First-principles data

a-Si<sub>3</sub>N<sub>4</sub> with 4.3 NH<sub>2</sub>/nm² and 4.3 NH/nm², reaction N-H* + HfCl4 → N-HfCl3* + HCl at a full inhibitor layer of CF3COOH (bound by CF3COOH + NH2* → C2O2F3* + NH3; 3.4 per nm²), 1.16 nm² cell / ωB97M-V//r2SCAN+rVV10 (remark: not checked against measurements; from a constrained structure, not a true saddle; its edge-sharing tetrahedra may be unusually reactive; one patch of a glass that a learned potential made; the slab has a lower form) / saddle-point energy relative to the isolated reactants 0.28 eV / ΔE‡ (from the adsorbed state) 1.51 eV / transition-state energy difference between the inhibited and uninhibited surfaces (inhibited − uninhibited, each at its best site) 1.61 eV
a-SiO<sub>2</sub> (4.1 OH/nm²), reaction O-H* + HfCp(NMe2)3 → O-Hf(C5H5)(NMe2)2* + HNMe2 (HfCp(NMe2)3 = (cyclopentadienyl)tris(dimethylamido)hafnium) at a full inhibitor layer of pivalic acid (bound by tBuCOOH + OH* → C5H9O2* + H2O; 2.8 per nm²), 1.45 nm² cell / ωB97M-V//r2SCAN+rVV10 (remark: not checked against measurements; a spectator ligand has slipped on or left its metal; one patch of a glass that a learned potential made; the slab has a lower form) / saddle-point energy relative to the isolated reactants 0.24 eV / ΔE‡ (from the adsorbed state) 1.31 eV / transition-state energy difference between the inhibited and uninhibited surfaces (inhibited − uninhibited, each at its best site) 1.95 eV / ΔE<sub>rxn</sub> (separated reactants → adsorbed products) -0.14 eV / reaction energy from the separated reactants to the separated products -0.22 eV
B/P co-doped amorphous silica (3 B and 2 P per 14 Si, Si<sub>28</sub>B<sub>6</sub>P<sub>4</sub>O<sub>75</sub> supercell), reaction Si-O + H2 → Si-H + H-O of one molecule with one Si-O bond, at one 1.61 Å bond picked as typical, with the attacked Si bonded to 4 O, and the leaving O to 2 Si at an angle of 137° to the bond / PBE0-D3(BJ) on r2SCAN+rVV10 geometries (remark: barely checked against measurements; the glass is a bond-switching model; probably about 0.2 eV too low, to judge by coupled cluster on molecules) / transition-state energy relative to the gas-phase molecule and pristine glass 2.62 eV / E<sub>a</sub> (from the molecule's lowest state next to the bond) 2.63 eV
bare Cu(111), reaction Ru(tmm)(CO)3 → Ru(CO)3* + tmm* (Ru(tmm)(CO)3 = tricarbonyl(trimethylenemethane)ruthenium) at a full inhibitor layer of 2,2,6,6-tetramethyl-3,5-heptanedione (enol) (bound by Hthd → C11H19O2* + ½ H2; 1.3 per nm²), 1.48 nm² cell / rev-vdW-DF2//r2SCAN+rVV10 (remark: not checked against measurements; from a constrained structure, not a true saddle; the inhibitors move aside, over an unknown barrier; the top may be a constrained point on the way into the layer) / saddle-point energy relative to the isolated reactants 0.84 eV / transition-state energy difference between the inhibited and uninhibited surfaces (inhibited − uninhibited, each at its best site) 0.84 eV
clean molybdenum (110) surface, reaction Hf(NMe2)4 → C8H23HfN4* + H* (by C-H scission; Hf(NMe2)4 = tetrakis(dimethylamido)hafnium) at a full inhibitor layer of butanethiol (bound by BuSH → C4H9S* + ½ H2; 5.9 per nm²), 1.54 nm² cell / rev-vdW-DF2//r2SCAN+rVV10 (remark: not checked against measurements; from a constrained structure, not a true saddle; the inhibitors move aside, over an unknown barrier) / saddle-point energy relative to the isolated reactants 5.88 eV / ΔE‡ (from the adsorbed state) 6.42 eV / transition-state energy difference between the inhibited and uninhibited surfaces (inhibited − uninhibited, each at its best site) 8.70 eV
a-Al<sub>2</sub>O<sub>3</sub> (7.2 OH/nm²), reaction [C4H9O3P]H* + MoCl5 → [C4H9O3P]MoCl4* + HCl at a full inhibitor layer of butylphosphonic acid (bound by BuPO3H2 + OH* → PC4H10O3* + H2O; 5.4 per nm²), 1.11 nm² cell / HSE06-D3(BJ)//r2SCAN+rVV10 (remark: not checked against measurements; from a constrained structure, not a true saddle; one patch of a glass that a learned potential made; the reference layer relaxed to a lower form; the slab has a lower form; the true top may be higher) / saddle-point energy relative to the isolated reactants 1.21 eV / ΔE‡ (from the adsorbed state) 1.82 eV
bare TiN(100), reaction [C4H10O3P]* + Mo(cht)(CO)3 → [C4H10O3P]Mo(cht)(CO)2* + CO (Mo(cht)(CO)3 = tricarbonyl(cycloheptatriene)molybdenum) at a full inhibitor layer of butylphosphonic acid (bound by BuPO3H2 → PC4H10O3* + ½ H2; 5.6 per nm²), 1.78 nm² cell / r2SCAN+rVV10 (remark: not checked against measurements; a structure isn't fully relaxed; from a constrained structure, not a true saddle) / saddle-point energy relative to the isolated reactants 9.06 eV / ΔE‡ (from the adsorbed state) 9.49 eV
amorphous HfO2 with 6.7 OH per nm², reaction O-H* + HfCpCl3 → O-HfCl3* + CpH (HfCpCl3 = trichloro(cyclopentadienyl)hafnium) at a full inhibitor layer of (dimethylamino)trimethylsilane (bound by SiMe3(NMe2) + H* → SiC3H9* + C2H7N; 2.5 per nm²), less one molecule per cell,, 1.19 nm² cell / ωB97M-V//r2SCAN+rVV10 (remark: not checked against measurements; one patch of a glass that a learned potential made) / saddle-point energy relative to the isolated reactants -0.01 eV / ΔE‡ (from the adsorbed state) 1.53 eV / transition-state energy difference between the inhibited and uninhibited surfaces (inhibited − uninhibited, each at its best site) 1.13 eV / ΔE<sub>rxn</sub> (separated reactants → adsorbed products) -0.58 eV / reaction energy from the separated reactants to the separated products -0.36 eV
amorphous SiOCN with 11% H (modelled as Si40O40N18C10H14), reaction Si-O + NH3 → Si-NH2 + H-O of one molecule with one Si-O bond, at one 1.68 Å bond picked for a low transition state, with the attacked Si bonded to 2 O, 1 N and 1 C, and the leaving O to 2 Si at an angle of 153° to the bond / rev-vdW-DF2 on r2SCAN+rVV10 geometries (remark: barely checked against measurements; the glass is a bond-switching model; probably about 0.2 eV too low, to judge by coupled cluster on molecules; the highest of 2 saddles) / transition-state energy relative to the gas-phase molecule and pristine glass 0.65 eV
clean ruthenium (0001) surface, reaction Ru(EtCp)(NC4H4) → C11H12NRu* + H* (by C-H scission; Ru(EtCp)(NC4H4) = (ethylcyclopentadienyl)(pyrrolyl)ruthenium) at a full inhibitor layer of acetylacetone (enol) (bound by Hacac → C5H7O2* + ½ H2; 2.5 per nm²), 1.57 nm² cell / optB88-vdW//r2SCAN+rVV10 (remark: not checked against measurements; a spectator ligand has slipped on or left its metal; an unconfirmed saddle; other bonds change too; the inhibitors move aside, over an unknown barrier; the top may be a constrained point on the way into the layer) / saddle-point energy relative to the isolated reactants 1.04 eV / ΔE‡ (from the adsorbed state) 2.16 eV / transition-state energy difference between the inhibited and uninhibited surfaces (inhibited − uninhibited, each at its best site) 3.97 eV
clean tungsten (110) surface, reaction MoCl5 → MoCl4* + Cl* at a full inhibitor layer of tris(dimethylamino)(methyl)silane (bound by SiMe(NMe2)3 → SiC5H15N2* + C2H6N*; 1.3 per nm²), 1.48 nm² cell / optB88-vdW//r2SCAN+rVV10 (remark: not checked against measurements; the inhibitors move aside, over an unknown barrier) / saddle-point energy relative to the isolated reactants -2.56 eV / ΔE‡ (from the adsorbed state) 0.24 eV / transition-state energy difference between the inhibited and uninhibited surfaces (inhibited − uninhibited, each at its best site) 3.43 eV / ΔE<sub>rxn</sub> (separated reactants → adsorbed products) -2.60 eV
m-ZrO<sub>2</sub>(-111) hydroxylated with 4.5 bridging OH nm⁻², reaction O-H* + HfCl4 → O-HfCl3* + HCl at a full inhibitor layer of ethanol (bound by EtOH + OH* → C2H5O* + H2O; 4.5 per nm²), less one molecule per cell,, 1.33 nm² cell / HSE06-D3(BJ)//r2SCAN+rVV10 (remark: not checked against measurements; from a constrained structure, not a true saddle; the true top may be higher) / saddle-point energy relative to the isolated reactants -2.67 eV / ΔE‡ (from the adsorbed state) 0.54 eV / transition-state energy difference between the inhibited and uninhibited surfaces (inhibited − uninhibited, each at its best site) 0.14 eV
OH/H-terminated Si(100)-(2×1) (one of each per dimer, all OH on the same side of the dimer row), reaction O-H* + Ru(EtCp)2 → O-Ru(EtCp)* + EtCpH (Ru(EtCp)2 = bis(ethylcyclopentadienyl)ruthenium) at a full inhibitor layer of (dimethylamino)trimethylsilane (bound by SiMe3(NMe2) + H* → SiC3H9* + C2H7N; 3.4 per nm²), less one molecule per cell,, 1.18 nm² cell / optB88-vdW//r2SCAN+rVV10 (remark: not checked against measurements; a higher saddle may lie on the way; a spectator ligand has slipped on or left its metal; an unconfirmed saddle) / saddle-point energy relative to the isolated reactants 2.43 eV / ΔE‡ (from the adsorbed state) 3.69 eV
Si<sub>32</sub>C<sub>16</sub>O<sub>48</sub>H<sub>32</sub> supercell representing OSG (SiCOH) with one CH<sub>2</sub> bridge per three oxygen bridges, reaction Si-C + HF → Si-F + H-C of one molecule with one Si-C bond, at one 1.87 Å bond picked for a low product, with the attacked Si bonded to 2 O and 2 C, and the leaving C to 2 H and 2 Si at angles of 107°, 111° and 116° to the bond / rev-vdW-DF2 on r2SCAN+rVV10 geometries (remark: barely checked against measurements; the glass is a bond-switching model; probably about 0.2 eV too low, to judge by coupled cluster on molecules) / transition-state energy relative to the gas-phase molecule and pristine glass 1.29 eV / E<sub>a</sub> (from the molecule's lowest state next to the bond) 1.76 eV
amorphous MoO<sub>3</sub>, OH coverage 4.1 nm⁻² (native MoOx model), reaction O-H* + Mo(NtBu)2(NMe2)2 → O-Mo(NtBu)(NHtBu)(NMe2)2* (Mo(NtBu)2(NMe2)2 = bis(tert-butylimido)bis(dimethylamido)molybdenum), 1.46 nm² cell / HSE06-D3(BJ)//r2SCAN+rVV10 (remark: r2SCAN+rVV10 missed its lab check on barriers; a lower path may exist; one patch of a glass that a learned potential made) / saddle-point energy relative to the isolated reactants -1.23 eV
a-TiO<sub>2</sub> (4.1 OH/nm²), reaction O-H* + Ru(tmm)(CO)3 → O-Ru(CO)3(tmm·H)* (Ru(tmm)(CO)3 = tricarbonyl(trimethylenemethane)ruthenium) at a full inhibitor layer of bis(dimethylamino)dimethylsilane (bound by SiMe2(NMe2)2 + H* → SiC4H12N* + C2H7N; 2.0 per nm²), 1.46 nm² cell / optB88-vdW//r2SCAN+rVV10 (remark: not checked against measurements; an unconfirmed saddle; one patch of a glass that a learned potential made) / saddle-point energy relative to the isolated reactants 0.70 eV / ΔE‡ (from the adsorbed state) 1.48 eV / transition-state energy difference between the inhibited and uninhibited surfaces (inhibited − uninhibited, each at its best site) 0.60 eV
AlN(0001) with 0.75 ML NH<sub>2</sub> + 0.25 ML NH<sub>3</sub> on the surface Al atoms, reaction MoO2Br2 → MoO2Br2* (in which the surface's N-H bond parts), 1.00 nm² cell / rev-vdW-DF2//r2SCAN+rVV10 (remark: r2SCAN+rVV10 missed its lab check on barriers; the polar slab has an unscreened field) / saddle-point energy relative to the isolated reactants 0.13 eV